Computed values

MnRhAsO (Pmmn) (parallel spins) was studied in WC (remark: doubtful), where its spin polarisation near the Fermi level equals -13.52 %. Within optB88-vdW, Zr2CoAs2 (P63/mmc) (remark: doubtful) is found to have a spin polarisation near the Fermi level of -26.71 %. Within DFT-r2SCAN, FeCo4Pt (P6/mmm) (+3% [0001]/[11-20] shear strain) is found to have a spin polarisation near the Fermi level of -65.05 %, a largest spin moment on one atom of 3.068 μB, an energy relative to the unstrained cell of 0.364 meV/atom and a shear stress of 0.115 GPa. NaReF6 (R-3m) was studied in DFT-PBEsol, where its spin polarisation near the Fermi level equals 100 % and its largest spin moment on one atom equals 1.532 μB. Mo3Co3Ru2 (Pmm2) was studied in DFT-HSE06, where its spin polarisation near the Fermi level equals -2.33 % and its largest spin moment on one atom equals 2.228 μB. Within DFT-PBEsol, TiCuAgF8 (P3m1) (at 16 GPa) is found to have a spin polarisation near the Fermi level of -9.55 %. MgLaFe2Sb2 (P-3m1) was studied in DFT-PBEsol (remark: doubtful), where its spin polarisation near the Fermi level equals -40.79 %. FePdS2 (P-6m2) (under 16 GPa) was studied in BEEF-vdW (remark: doubtful), where its spin polarisation near the Fermi level equals -13.22 % and its largest spin moment on one atom equals 1.443 μB. Within HSE06+D3(BJ), V3S2Se4 (P3m1) (lattice fixed to that of Mo3S2Se4) (remark: doubtful) is found to have a spin polarisation near the Fermi level of 93.81 %. Within BEEF-vdW, TlCoF6 (R-3) is found to have a spin polarisation near the Fermi level of -99.63 % and a largest spin moment on one atom of 3.090 μB. GdTe2 (P4/nmm) (+2% [001] uniaxial strain) was studied in DFT-PBEsol, where its spin polarisation near the Fermi level equals -80.89 %, its largest spin moment on one atom equals 6.720 μB, its energy relative to the unstrained cell equals 3.277 meV/atom and its uniaxial stress, positive in tension equals 1.780 GPa. Within mBEEF, V2CoNiSi2 (P-4m2) (ε_biax = +1% in the (001) plane, all other strains zero) (remark: doubtful) is found to have a spin polarisation near the Fermi level of 92.31 %. Within MN15-L, CsIrF6 (R-3m) (+1.5% uniaxial strain along [0001], other dimensions held) is found to have a spin polarisation near the Fermi level of -100 % and a largest spin moment on one atom of 1.427 μB. WCo3 (P4/mmm) was studied in DFT-PBEsol, where its spin polarisation near the Fermi level equals -40.08 % and its largest spin moment on one atom equals 1.778 μB. Within DFT-PBEsol, Cs2NaVI6 (P-3m1) (+3% [1-100]/[0001] shear strain) is found to have a spin polarisation near the Fermi level of 100 %, a largest spin moment on one atom of 1.930 μB, an energy relative to the unstrained cell of 0.195 meV/atom and a shear stress of 0.051 GPa. Hf5Mn4Cu (P4/mmm) (+1.2% [110] uniaxial strain) was studied in DFT-PBEsol, where its spin polarisation near the Fermi level equals -35.51 % and its uniaxial stress, positive in tension equals 1.647 GPa.